DFT results

* Ta₂GeB₂ in Pmmn, orthorhombic, (001) facet, slab: large: RPBE ΔE_ads(CO) at the RPBE level -0.01 eV
* SnSbTe₃ in P2₁/m, monoclinic, (001) facet: RPBE ΔE_ads(CO) at the RPBE level -0.01 eV, ΔE_ads(COOH) at the RPBE level 0.68 eV, RPBE adsorption energy difference (CO minus COOH) -0.68 eV
* Ga₆MoTi in Cmmm, orthorhombic, (011) facet: RPBE ΔE_ads(CO) at the RPBE level -1.92 eV
* MAX-phase niobium germanium carbide, (0001) facet: RPBE ΔE_ads(CO) at the RPBE level -2.03 eV
* Cu4Zr3Te6 in C2/m, (001) surface, slab: large: RPBE ΔE_ads(CO) at the RPBE level -0.01 eV
* Mn₄Pr₃PbO₁₂ in Pm, monoclinic, (001) facet: RPBE ΔE_ads(CO) at the RPBE level -0.04 eV
* Ga₂Au₆Cu in P6̄2m, hexagonal, (101̄1) facet, slab: large: RPBE ΔE_ads(CO) at the RPBE level -0.32 eV
* AlAu₆Se₂ in P2₁/m, monoclinic, (001) facet: RPBE ΔE_ads(CO) at the RPBE level -0.02 eV, ΔE_ads(COOH) at the RPBE level -0.15 eV, RPBE adsorption energy difference (CO minus COOH) 0.13 eV
* Al₃ZnCu₂PdRh in R3m, rhombohedral: RPBE ΔE_ads(CO) at the RPBE level -1.23 eV
* PtAgO₂ in Pmmm, orthorhombic, (101) facet: RPBE (remark: relaxed again to a volume 9% larger than its try's) ΔE_ads(CO) at the RPBE level -0.47 eV
* SnTiRh₂ in I4/mmm, tetragonal, (112) facet: RPBE ΔE_ads(CO) at the RPBE level -1.19 eV
* Cr₄La₃SrO₁₂ in Cm, monoclinic, (110) facet: RPBE ΔE_ads(CO) at the RPBE level -0.47 eV
* lanthanum molybdenum sulfide (LaMo₆S₈) in R3̄, rhombohedral, (112̄0) facet: RPBE ΔE_ads(CO) at the RPBE level -1.00 eV
* Ni2Ga2Ge in P-3m1, (11-20) surface: RPBE ΔE_ads(CO) at the RPBE level -0.88 eV
* YHf4N6 in Cmcm, (130) surface: RPBE ΔE_ads(CO) at the RPBE level -1.19 eV
* ε-SnCu₃ in Cmcm, orthorhombic, (010) facet: RPBE ΔE_ads(CO) at the RPBE level -0.39 eV